First-principles data

PBEsol gives BiTi₂Hf₂Sb (space group I4mm, tetragonal) a wavenumber of the lowest-lying optical phonon at the Brillouin zone centre (negative if imaginary) of 58.58 cm^-1. PET-OMat-S (machine-learned potential) predicts that Pd₂Co₇La₃ (space group R3̄m, rhombohedral) has a wavenumber of the lowest-lying optical phonon at the Brillouin zone centre (negative if imaginary) of 36.07 cm^-1. PET-OMAD-S (machine-learned potential) predicts that Ru₄Ag₃ (space group R3̄m, rhombohedral) has a wavenumber of the lowest-lying optical phonon at the Brillouin zone centre (negative if imaginary) of 34.15 cm^-1. HSE06 gives Ru4PdGa5 (space group P4/mmm) a wavenumber of the lowest-lying optical phonon at the Brillouin zone centre (negative if imaginary) of 59.99 cm^-1. PET-OMat-S (machine-learned potential) gives MnCoS₃ (space group P2₁/m, monoclinic) a wavenumber of the lowest-lying optical phonon at the Brillouin zone centre (negative if imaginary) of 110.0 cm^-1. PET-MAD-S 1.6 (machine-learned potential) gives Sc₇Ge₂Te₂ (space group Imm2, orthorhombic) a wavenumber of the lowest-lying optical phonon at the Brillouin zone centre (negative if imaginary) of 83.30 cm^-1. MACE-MPA-0 (machine-learned potential) gives InFe₂Ti (space group P4/mmm, tetragonal) a wavenumber of the lowest-lying optical phonon at the Brillouin zone centre (negative if imaginary) of 88.38 cm^-1. LDA gives Sn₂CaTe₃ (space group Immm, orthorhombic) a wavenumber of the lowest-lying optical phonon at the Brillouin zone centre (negative if imaginary) of 50.50 cm^-1. SevenNet-0 (machine-learned potential) gives RhNaRbF₆ (space group P312, trigonal) a wavenumber of the lowest-lying optical phonon at the Brillouin zone centre (negative if imaginary) of 44.20 cm^-1. MACE-MPA-0 (machine-learned potential) gives PbZn₅Sc₂ (space group Amm2, orthorhombic) (remark: doubtful: it relaxed to a cell whose proportions differ from the given one's by over 8%) a wavenumber of the lowest-lying optical phonon at the Brillouin zone centre (negative if imaginary) of 57.65 cm^-1. r2SCAN gives Cu₃PS₄ (space group P4̄3m, cubic) a wavenumber of the lowest-lying optical phonon at the Brillouin zone centre (negative if imaginary) of 33.45 cm^-1. PBEsol gives NiTi₂F₉ (space group P3̄m1, trigonal) a wavenumber of the lowest-lying optical phonon at the Brillouin zone centre (negative if imaginary) of 54.25 cm^-1. MACE-MPA-0 (machine-learned potential) predicts that Al₅Cu₂NiAg₂ (space group Cm, monoclinic) has a wavenumber of the lowest-lying optical phonon at the Brillouin zone centre (negative if imaginary) of 70.56 cm^-1. PET-OMat-S (machine-learned potential) predicts that Al₈Pt₃Pd₃ (space group P2/m, monoclinic) has a wavenumber of the lowest-lying optical phonon at the Brillouin zone centre (negative if imaginary) of -41.54 cm^-1. SOGGA11 predicts that NiMoNb₂ (space group Fm3̄m, cubic) has a wavenumber of the lowest-lying optical phonon at the Brillouin zone centre (negative if imaginary) of 137.2 cm^-1. r2SCAN gives WRuCoAl (space group Pmmm) a wavenumber of the lowest-lying optical phonon at the Brillouin zone centre (negative if imaginary) of 133.8 cm^-1. rVV10 gives C₁₀H₄F₂O₂Se (space group Pnma, orthorhombic) a wavenumber of the lowest-lying optical phonon at the Brillouin zone centre (negative if imaginary) of 20.79 cm^-1. HSE06 gives Al₂Fe₂Si (space group P3̄m1, trigonal) a wavenumber of the lowest-lying optical phonon at the Brillouin zone centre (negative if imaginary) of 128.4 cm^-1. PBEsol predicts that Sc₂O₂Se (space group P3̄m1, trigonal) has a wavenumber of the lowest-lying optical phonon at the Brillouin zone centre (negative if imaginary) of 149.8 cm^-1. PET-OMat-S (machine-learned potential) predicts that Ga₃Fe₄Ge (space group P4/mmm, tetragonal) has a wavenumber of the lowest-lying optical phonon at the Brillouin zone centre (negative if imaginary) of 80.98 cm^-1. PBEsol gives Cs3SF (space group Pm-3m) a wavenumber of the lowest-lying optical phonon at the Brillouin zone centre (negative if imaginary) of -34.71 cm^-1, a ⟨ε∞⟩ of 3.861, a lowest photon energy hν with α ≥ 10 μm⁻¹ of 2.846 eV, a R(589 nm) of 16.08 %, a 589 nm refractive index of 2.338 and an imaginary refractive index (589 nm) of 0.045. SevenNet-l3i5 (machine-learned potential) gives Na₂LiF₆ (space group P321, trigonal) (remark: doubtful: it relaxed to a cell whose proportions differ from the given one's by over 8%) a wavenumber of the lowest-lying optical phonon at the Brillouin zone centre (negative if imaginary) of -217.3 cm^-1. r2SCAN predicts that Fe₃ScB₂ (space group P6/mmm, hexagonal) (remark: doubtful) has a wavenumber of the lowest-lying optical phonon at the Brillouin zone centre (negative if imaginary) of 206.7 cm^-1. rVV10 predicts that C₁₀H₄Br₄N₂ (space group Cc, monoclinic) has a wavenumber of the lowest-lying optical phonon at the Brillouin zone centre (negative if imaginary) of 30.94 cm^-1. SG4 gives BiInRbH (space group P3m1, trigonal) a wavenumber of the lowest-lying optical phonon at the Brillouin zone centre (negative if imaginary) of 62.05 cm^-1. PBEsol predicts that Au3Ge (space group I4/mmm) has a wavenumber of the lowest-lying optical phonon at the Brillouin zone centre (negative if imaginary) of 60.16 cm^-1. PET-OMat-S (machine-learned potential) predicts that Al₂NiCu₄Ag (space group Pm, monoclinic) has a wavenumber of the lowest-lying optical phonon at the Brillouin zone centre (negative if imaginary) of 81.64 cm^-1. PET-MAD-S 1.6 (machine-learned potential) predicts that In3Al3N5Sb (space group P3m1) has a wavenumber of the lowest-lying optical phonon at the Brillouin zone centre (negative if imaginary) of 21.91 cm^-1. PBEsol gives Bi₃PdRh₄La₂ (space group P4̄m2, tetragonal) a wavenumber of the lowest-lying optical phonon at the Brillouin zone centre (negative if imaginary) of 39.74 cm^-1. PET-MAD-S 1.6 (machine-learned potential) predicts that VZrSb (space group I4/mmm, tetragonal) has a wavenumber of the lowest-lying optical phonon at the Brillouin zone centre (negative if imaginary) of 40.23 cm^-1. MACE-MPA-0 (machine-learned potential) predicts that PuSi₂ (space group P6/mmm, hexagonal) (remark: not the ground state) has a wavenumber of the lowest-lying optical phonon at the Brillouin zone centre (negative if imaginary) of 101.1 cm^-1. SevenNet-l3i5 (machine-learned potential) gives HgSrBaP₂ (space group Cmc2₁, orthorhombic) a wavenumber of the lowest-lying optical phonon at the Brillouin zone centre (negative if imaginary) of 43.93 cm^-1.